{"formula": "Ca3CuAg", "sg": "P21/m", "case": "(101) surface", "xc": "DFT (r2SCAN)", "workfunction [eV]": 2.57}
{"formula": "thiospinel ZnCo2S4", "xc": "hybrid DFT (HSE06)", "calculated band-gap energy [eV]": 1.73}
{"formula": "orthorhombic Pd2Se3", "sg": "Pmmn", "xc": "vdW-DF3-opt2", "cell volume per atom [Å³/atom]": 23.5}
{"formula": "orthorhombic SrAuIn", "sg": "Pnma", "xc": "DFT (r2SCAN)", "mass density [g/cm^3]": 8.41, "energy relative to competing phases [meV atom⁻¹]": -30, "cohesive energy E_c [eV per atom]": 3.28, "density of states at the Fermi level [per eV per atom]": 0.40}
{"formula": "tetragonal ordered Mg0.8Cd0.2S", "sg": "I-4m2", "xc": "DFT (r2SCAN)", "cell volume per atom [Å³/atom]": 23.2}
{"formula": "ScU4N5", "sg": "R-3m", "xc": "DFT (r2SCAN)", "compression modulus [GPa]": 188}
{"formula": "tetragonal zircon BiVO4", "sg": "I41/amd", "xc": "DFT (r2SCAN)", "formation energy per atom [eV per atom]": -2.12}
{"formula": "SrBiVO5", "sg": "Pbca", "case": "element: O, face: (0 1 0)", "xc": "r2SCAN+U", "O vacancy formation energy E_vac at the surface [eV]": 4.77}
{"formula": "orthorhombic ordered ZnSn0.5Si0.5N2", "sg": "Pmn21", "xc": "HSE06 with spin-orbit coupling where it matters, at 300 K", "hole density-of-states effective mass (HSE06) [mₑ]": 2.54}
{"formula": "YSb24As7S48", "sg": "Cm", "xc": "r2SCAN+D4", "mass density [g/cm^3]": 4.35, "energy relative to competing phases [meV atom⁻¹]": 18}
{"formula": "tetragonal Ga2TeS2", "sg": "I41md", "xc": "DFT (r2SCAN)", "mass density [g/cm^3]": 4.22, "energy relative to competing phases [meV atom⁻¹]": -22, "cohesive energy E_c [eV per atom]": 3.47}
{"formula": "hexagonal Y12Re5C15", "sg": "P-62m", "xc": "DFT (r2SCAN)", "elongation of the equilibrium crystal habit": 1, "flatness of the equilibrium crystal shape": 1.26, "Wulff area fraction of the main facet family [%]": 52, "mean surface energy of the equilibrium morphology [J/m²]": 1.585, "5 nm particle formation energy [eV per atom]": -0.297, "sphericity of the Wulff shape": 0.89}
{"formula": "orthorhombic SO2", "sg": "Aea2", "case": "(110) slab", "xc": "r2SCAN+rVV10", "surface energy γ [J/m²]": 0.17}
{"formula": "monoclinic Li4Ni3Sn3Nb2O16", "sg": "Cm", "xc": "r2SCAN+U", "remark": "the crystal is unstable", "O2 release energy [eV per molecule]": 4.18}
{"formula": "tetragonal Pb3O4", "case": "Zn interstitial", "xc": "the study of a defect (r2SCAN, against HSE06's band edges)", "energy of formation of the defect with the Fermi energy at the gap centre, in the growth limit that favours it [eV]": 2.01, "interstitial formation energy at mid-gap (elemental reference) [eV]": -0.59}
{"formula": "monoclinic Ba16ZrSn7O32", "sg": "C2/m", "case": "(20-1) slab", "xc": "DFT (r2SCAN)", "surface energy γ [J/m²]": 0.56}
{"formula": "tetragonal MgSb2O6", "sg": "P42/mnm", "xc": "r2SCAN+U+rVV10", "rigidity modulus [GPa]": 107, "Young's modulus [GPa]": 272}
{"formula": "triclinic Lu8Ge3VO20", "sg": "P1", "xc": "DFT (r2SCAN)", "formation energy per atom [eV per atom]": -3.19}
{"formula": "Zr7Ta8CrC16", "sg": "P-1", "xc": "DFT (r2SCAN)", "largest site-resolved magnetic moment [μB]": 2.38, "net magnetization [T]": 0.00, "Fermi-level spin polarization magnitude [%]": 0.00, "FM stabilisation energy against the most favourable competing order [meV per magnetic atom]": -10}
{"formula": "tetragonal YZnAsO", "sg": "P4/nmm", "xc": "HSE06 with spin-orbit coupling where it matters, at 300 K", "hole density-of-states effective mass (HSE06) [mₑ]": 0.70}
{"formula": "orthorhombic ThGe2", "sg": "Cmmm", "xc": "DFT (PBEsol)", "cell volume per atom [Å³/atom]": 22.7}
{"formula": "β-WB", "sg": "Cmcm", "case": "(111) slab", "xc": "PET-MAD, on structures that it relaxed and DFT didn't", "remark": "on (111), C next to B and W, O to W", "energy barrier for dissociating gaseous CO on the surface from a machine learning force field (MLFF), with structures optimised by the same model [eV]": 0.07, "energy barrier for CO(ads) dissociation from a machine learning force field (MLFF), with structures optimised by the same model [eV]": 1.75, "energy of the CO dissociation transition state, optimised and evaluated with a machine-learned interatomic potential [eV]": 0.07, "machine-learned force field (MLFF) energy of side-by-side CO dissociation products at MLFF-optimized geometries [eV]": -1.27}
{"formula": "cubic GaMo4Te4Se4", "sg": "F-43m", "xc": "DFT (r2SCAN)", "mass density [g/cm^3]": 6.86, "energy relative to competing phases [meV atom⁻¹]": -15, "cohesive energy E_c [eV per atom]": 3.97}
{"formula": "orthorhombic BiMg2O4", "sg": "P2221", "case": "(010) slab", "xc": "DFT (r2SCAN)", "remark": "may be polar", "surface energy γ [J/m²]": 0.84}
{"formula": "cubic Li7NbP4", "sg": "P-43m", "xc": "hybrid DFT (HSE06)", "calculated band-gap energy [eV]": 2.01}
{"formula": "GeSi2O6", "sg": "C2/c", "xc": "hybrid DFT (HSE06)", "calculated band-gap energy [eV]": 5.75}
{"formula": "Y2GaSn", "sg": "P21/m", "case": "(012) surface", "xc": "DFT (PBEsol)", "surface energy γ [J/m²]": 1.09}
{"formula": "La2Zn5Sn", "sg": "Cmcm", "xc": "DFT (r2SCAN)", "rigidity modulus [GPa]": 43, "Young's modulus [GPa]": 108}
{"formula": "Ba3W2O9", "sg": "R-3c", "xc": "DD-r2SCANH with spin-orbit coupling", "offset of the lowest direct gap above the band gap computed with DD-r²SCANH [eV]": 0.04}
{"formula": "monoclinic Pt7Ag4", "sg": "C2/m", "xc": "DFT (r2SCAN)", "formation energy per atom [eV per atom]": -0.03}
{"formula": "tetragonal Nb4N3", "case": "osmium dissolved at low concentration", "xc": "DFT (r2SCAN)", "Os solution energy E_sol [eV]": 2.56, "osmium solution energy E_sol at saturation [eV]": 2.59, "volume change per Os solute atom [Å^3]": -2.9}
{"formula": "monoclinic Nb2Mo2C3", "sg": "C2/m", "case": "titanium dissolved at low concentration", "xc": "DFT (PBEsol)", "enthalpy of solution of Ti substituting for Nb [eV]": -1.84, "enthalpy of solution of Ti substituting for Nb at the solubility limit [eV]": -0.05, "change in supercell volume on replacing one niobium atom with titanium [Å^3]": -2.1}